DFT results

When ScAl(BO3)2 (space group R-3) is calculated with derived from r2SCAN and from AFQMC on cohesion (with the RPA's size correction), the AFQMC cohesive energy per unit volume is 0.759 eV/Å³.
When YF3 (space group Pm-3m) is calculated with HSE06, the computed VBM–CBM gap is 9.28 eV.
When Ca2TiTaO6 (space group P2_1/m) is calculated with r2SCAN, the calculated density is 5.71 g cm⁻³, the signed distance to the hull of all other phases (positive above) is 8 meV/atom, the atomization energy per atom is 6.70 eV atom⁻¹ and the density of states at the Fermi level is 0.19 per eV per atom.
We ran r2SCAN on beta-MoSi2 and found that its compression modulus is 222 GPa. As measured, MoSi2 (tetragonal, I4/mmm) has a bulk modulus of 191.8 GPa (about 95% dense, 5.991 g/cc).
We ran r2SCAN on Ga4SnS7 (space group Pmn21) and found that its ΔEf is -0.73 eV atom⁻¹.
When the (011) surface of NiPdSi2 (space group Pmc21) (no spin) is calculated with r2SCAN, the surface energy is 1.64 J/m2.
When RuSi4P4 (space group P1) is calculated with r2SCAN, quasi-harmonic to first order, the r²SCAN orientation-averaged coefficient of linear thermal expansion at room temperature is 4.7 ×10⁻⁶ K⁻¹, the average linear thermal expansion coefficient from 300 to 1000 K calculated with r2SCAN is 5.7 ×10⁻⁶ K⁻¹, the r2SCAN-calculated mean Grüneisen constant at room temperature is 0.90 and the r2SCAN thermal pressure coefficient at room temperature is 1.78 MPa/K.
When Ti4C3N (space group R-3m) is calculated with r2SCAN, the ΔEf is -1.25 eV atom⁻¹.